Simulation summary

At the r²SCAN level, the ruthenium arsenide Ru₂As₃ in C2/m, #12 shows a 4d orbital population per Ru atom (occupied states) of 7.4, a centroid of the occupied Ru 4d PDOS (E_F = 0) of -2.80 eV, a 4s orbital population per As atom (occupied states) of 1.6, a centroid of the occupied As 4s PDOS (E_F = 0) of -11.58 eV, a 4p orbital population per As atom (occupied states) of 3.3 and a centroid of the occupied As 4p PDOS (E_F = 0) of -4.07 eV.

At the r²SCAN level, KEu4F10 in I4/m shows a 3p orbital population per K atom (occupied states) of 6.0, a centroid of the occupied K 3p PDOS (E_F = 0) of -14.40 eV, a 5d orbital population per Eu atom (occupied states) of 0.7, a centroid of the occupied Eu 5d PDOS (E_F = 0) of -7.25 eV, a 4f orbital population per Eu atom (occupied states) of 6.7 and a centroid of the occupied Eu 4f PDOS (E_F = 0) of -0.46 eV.

At the r2SCAN+rVV10 level, the thallium silver yttrium chloride TlAgYCl₅ in C2/c, #15 shows a 6s orbital population per Tl atom (occupied states) of 2.0, a thallium 6s band centre (filled states only, valence band top at zero) of -3.22 eV, a 6p orbital population per Tl atom (occupied states) of 0.7, a 4d orbital population per Ag atom (occupied states) of 9.9, a silver 4d band centre (filled states only, valence band top at zero) of -1.68 eV and a 4d orbital population per Y atom (occupied states) of 1.6.

According to r²SCAN, the hafnium manganese phosphide Hf₆MnP₂ in P6̄2m, #189 has a 5d orbital population per Hf atom (occupied states) of 3.1, a centroid of the occupied Hf 5d PDOS (E_F = 0) of -2.13 eV, a 3d orbital population per Mn atom (occupied states) of 5.8, a centroid of the occupied Mn 3d PDOS (E_F = 0) of -2.35 eV, a 3p orbital population per P atom (occupied states) of 3.8 and a centroid of the occupied P 3p PDOS (E_F = 0) of -4.24 eV.

According to r2SCAN+rVV10, Rb₂NbTe₂S in P1̄, #2 has a 5p orbital population per Te atom (occupied states) of 4.8, a tellurium 5p band centre (filled states only, valence band top at zero) of -1.65 eV, a 3p orbital population per S atom (occupied states) of 4.6 and a sulfur 3p band centre (filled states only, valence band top at zero) of -3.36 eV.

According to r2SCAN+rVV10, MgGeF₄ in C2, #5 has a 4s orbital population per Ge atom (occupied states) of 1.7, a germanium 4s band centre (filled states only, valence band top at zero) of -3.62 eV, a 4p orbital population per Ge atom (occupied states) of 1.0, a germanium 4p band centre (filled states only, valence band top at zero) of -3.18 eV, a 2p orbital population per F atom (occupied states) of 5.7 and a fluorine 2p band centre (filled states only, valence band top at zero) of -3.59 eV.

According to r2SCAN+rVV10, Sr(OH)₂·H₂O in Pmc2₁, #26 has a 2p orbital population per O atom (occupied states) of 5.1, an oxygen 2p band centre (filled states only, valence band top at zero) of -2.07 eV, a 1s orbital population per H atom (occupied states) of 0.3 and a hydrogen 1s band centre (filled states only, valence band top at zero) of -5.35 eV.

According to r²SCAN, intermetallic CaMg₂Sn₂ in I4/mmm, #139 has a 5s orbital population per Sn atom (occupied states) of 1.6, a centroid of the occupied Sn 5s PDOS (E_F = 0) of -7.94 eV, a 5p orbital population per Sn atom (occupied states) of 4.0 and a centroid of the occupied Sn 5p PDOS (E_F = 0) of -2.66 eV.